RPBE//r2SCAN+rVV10 run on pristine rutile SnO2(110), reaction Sn(CH3COO)4* + 4 H* (on O) → Sn vacancy holding 4 H + Sn(CH3COO)4(g) at a top Sn atom (originally bonded to 5 O), 1.29 nm^2 surface supercell (remark: not checked against measurements; a state may be metastable; crowded by its periodic images; sensitive to the slab's thickness) finished: energy to desorb the etch product = 0.10 eV
r2SCAN+rVV10 run on OH-terminated α-cristobalite SiO2(101) bearing 4.9 single Si–OH groups per square nanometer, C atom (in C12H14Hf; bonded to 3 H and C; one of 2 alike) of the adsorbed product of the step O-Hf(MeCp)2(OMe)* + H → O-Hf(MeCp)2* + MeOH (earlier: Hf(MeCp)2Me(OMe) binds at O-H and loses Me as CH4), θ = 0.61 nm⁻² (remark: the product may have lower forms) finished: C-H bond distance = 1.09 angstrom, C–C bond length = 1.50 angstrom, height above the topmost non-hydrogen atom of the adsorbate-free surface = 1.6 angstrom
r2SCAN run on a-InGaZnO4 (low density, 5.24 g/cc), In atom (bonded to 6 O; 3.98 Å from the defect) at interstitial H (charge -1; as a hydroxyl; nearest metals Zn at 2.4 Å, Ga at 2.6 Å, In at 2.6 Å, In at 2.7 Å and Ga at 2.9 Å) (remark: not checked against measurements; a learned potential made the glass; metals trap two of the electrons, and in HSE06 such forms are almost never as stable as charge +1; without the cell's charged background, about 0.2 eV higher per unit of positive charge; with the core hole its sign may differ) finished: initial-state In 1s core-level binding energy shift relative to the In average in the defect-free film = -0.23 eV, initial-state contribution to the In 1s binding energy shift, referenced to the same atom with no defect present = -0.01 eV
r2SCAN-D4//ωB97X-D3(BJ) run on electron-induced dipolar dissociation of gaseous CdCl2 into Cl⁻ and CdCl⁺ (remark: not checked against measurements) finished: thermochemical threshold E_th(0 K) = 9.06 eV
r2SCAN run on amorphous indium gallium zinc oxide with an atomic ratio of In:Ga:Zn = 1:3:2, O atom (bonded to 1 Ga and 2 Zn; 3.30 Å from the defect) at interstitial H (charge +1; as a hydroxyl; nearest metals Ga at 2.4 Å, In at 2.7 Å, In at 2.7 Å, Ga at 3.0 Å and Zn at 3.3 Å) (remark: not checked against measurements; a learned potential made the glass; without the cell's charged background, about 0.2 eV higher per unit of positive charge; with the core hole its sign may differ) finished: initial-state O 1s core-level binding energy shift relative to the O average in the defect-free film = -0.21 eV, initial-state contribution to the O 1s binding energy shift, referenced to the same atom with no defect present = 0.10 eV
ωB97M-V//ωB97X-D3(BJ) run on gaseous HfH(vinyl)3, name: hydridotrivinylhafnium (remark: not checked against measurements) finished: vertical IP = 9.66 eV, adiabatic ionization energy (AIE) including structural rearrangement of the cation = 6.53 eV, adiabatic electron affinity including structural rearrangement of the anion = 0.24 eV, vertical detachment energy (VDE) of the structurally rearranged anion = 0.49 eV
transition-state theory on HSE06-D3(BJ)//r2SCAN+rVV10 run on amorphous Si3N4, surface groups: 4.3 NH2/nm² + 4.3 NH/nm², bis(ethylcyclopentadienyl)ruthenium adsorbed on a full inhibitor layer of acetic acid (bound by AcOH + NH2* → C2H3O2* + NH3; 4.3 per nm²), 1.16 nm² periodic slab, gas held at 10 Pa (remark: not checked against measurements; one patch of a glass that a learned potential made; the slab has a lower form; with estimated vibrations) finished: lg θ_eq for molecular adsorption at 250 °C, with no reactions considered = -7.4
rev-vdW-DF2 run on Zn(C2H5)(hfac)* on Rh(111), hfac: hexafluoroacetylacetonate finished: minimum adsorbate–surface Zn–Rh distance = 2.67 angstrom, minimum adsorbate–surface O–Rh distance = 2.11 angstrom, minimum adsorbate–surface C–Rh distance = 2.14 angstrom, r(Zn–C) within the adsorbate = 1.98 angstrom, maximum C-C bond length within the adsorbate = 1.53 angstrom, longest Zn-O bond length in the adsorbate = 2.11 angstrom
ωB97X-D3(BJ) run on gaseous [(InCl3)2]⁺, doublet, cation of: indium trichloride dimer finished: partial charge per In atom (Hirshfeld) = 0.63 e, minimum Hirshfeld charge on a single Cl atom = -0.12 e, most positive chlorine Hirshfeld atomic charge = 0.04 e, Hirshfeld spin population on each In atom = 0.01, lowest Hirshfeld atomic spin density among the Cl atoms = 0.00, maximum Hirshfeld spin population on a single Cl atom = 0.49
ωB97X-D3(BJ) run on gaseous TaH2Cl3⁺, doublet, rearranged, cation of: trichlorodihydridotantalum finished: zero point energy (ZPE) = 0.505 eV, harmonic wavenumber of the lowest-frequency vibration = 84 cm⁻¹, maximum harmonic vibrational wavenumber = 4044 cm⁻¹
LAK ΔSCF on r2SCAN geometries run on amorphous In-Ga-Zn oxide (In:Ga:Zn = 2:1:2), O atom (neighbours Ga at 1.82 Å (which has 4 O), Zn at 2.01 Å (4 O), In at 2.08 Å (4 O); 2.77 Å from the defect) at an O vacancy (charge +2; the missing O was bonded to 1 Ga and 3 Zn; nearest metals Ga at 2.1 Å, Zn at 2.2 Å, Zn at 2.3 Å, Zn at 2.7 Å and Zn at 3.2 Å) (remark: not checked against measurements; a learned potential made the glass; includes a lasting rearrangement of the glass; without the cell's charged background, about 0.2 eV higher per unit of positive charge) finished: O 1s BE shift vs. mean O BE of the defect-free film = 0.57 eV
HISS run on nitrogen substituting for oxygen in amorphous indium gallium oxide with In:Ga = 1:5, 3-fold O site, pre-defect distances 1.82/1.85 Å to Ga and 2.13 Å to In (remark: a learned potential made the glass; not checked against measurements, and a related check on crystals missed; a single hole may be bound too weakly; one site in one model) finished: effective U parameter (correlation energy) = 0.83 eV
RPBE//rev-vdW-DF2 run on the reaction RuF5* + SiI3* → RuF4* + SiFI3* on Ru/Si-terminated CsCl-type RuSi(110) (remark: only an estimate, as no saddle converged; further bonds break past the saddle) finished: E_a relative to separately adsorbed reactants = 1.05 eV
HSE06-D3(BJ)//r2SCAN+rVV10 run on MnCl2 surface with (10-14) orientation, reaction Mn* + 2 Cl* + 2 PMe3(g) → Mn vacancy + MnCl2(PMe3)2(g) at a top Mn atom (originally bonded to 5 Cl), 1.58 nm^2 surface supercell (remark: not checked against measurements) finished: overall reaction energy per removed atom = 0.77 eV
LAK + defect scattering theory run on vanadium disilicide (VSi2) (space group P6222), off-center O on the V site (remark: not checked against measurements; only the initial slope, as a whole at.% may add far less) finished: direction-averaged residual resistivity per atomic percent in the dilute limit = 82.1 μΩ cm per at.%
r2SCAN+rVV10 run on Zr(NMe2)4 adsorbed on Si(100)-(2×1), with one F on each dimer atom, associative (non-dissociative) adsorption at 0.85 nm⁻² (remark: not checked against measurements; at best metastable, as a reacted form is lower in r2SCAN+rVV10) finished: adsorption energy, negative when adsorption is favourable = -1.53 eV